Computed values

Compound, Symmetry, Case, measured, Functional, Remark, Result
CdAl2Te4, "Pc, No. 7", -, CdAl2Te4 (tetragonal): density = 5.1 g/cm³ (experimental density), r²SCAN+rVV10, -, ρ 4.98 g/cc; crystal binding energy relative to isolated atoms 3.24 eV/atom
TlSr7Ag8SiO4(AsO4)7, "Cm, No. 8", -, -, r²SCANh, -, average volume per atom 14.5 Å³/atom
RhCu9Al8, "R-3m, No. 166", -, -, r²SCAN, -, average volume per atom 13.6 Å³/atom
Gd10Lu3Sc3O24, "R3, No. 146", -, -, HSE06, -, calculated band gap 5.04 eV
PtGaGeSe6, "Cm, No. 8", -, -, r²SCAN+D4, -, net spin moment 0.00 μ_B/atom
PbO2, R-3m, (0001) surface, -, r²SCAN, -, surface energy per unit area 0.17 J/m^2
Nd8Y4Mg4O20BrCl3, "P1, No. 1", -, -, r²SCAN+rVV10, 4f moments left out, net spin moment 0.00 μ_B/atom
PbBiO2(NO3), C2221, -, -, HSE06, -, formation energy -0.83 eV/atom
ZnGe2F6, Pmn21, -, -, r²SCAN+rVV10, -, shear elastic modulus 21 GPa; elastic modulus 51 GPa
K2CeHgF8, "P4/n, No. 85", (112) surface, -, r²SCAN, -, surface energy per unit area 0.33 J/m^2
chalcopyrite CuInTe2, -, "(110) surface, sites: 1", -, the study of adsorption in the RPA (on RPBE's orbitals and r²SCAN's structures), -, CO adsorption energy E_ads calculated within the random-phase approximation (RPA) -0.39 eV
Cs3NaCd4Te6, "C2, No. 5", -, -, r²SCAN+rVV10, -, formation energy -0.90 eV/atom
Pt5Ag, "Pmmn, No. 59", -, -, r²SCAN, the magnetic order is undecided, net spin moment 0.14 μ_B/atom
Li3Ta5V3Fe3Co5Si8, "R3m, No. 160", -, -, r²SCAN, -, bulk modulus 202 GPa
Na7O3(OH), R3m, -, -, r²SCAN, -, net spin moment 0.00 μ_B/atom
Sr3InGa3O6(AsO4)2, "P321, No. 150", (10-10) surface, -, PBEsol, -, surface energy per unit area 0.54 J/m^2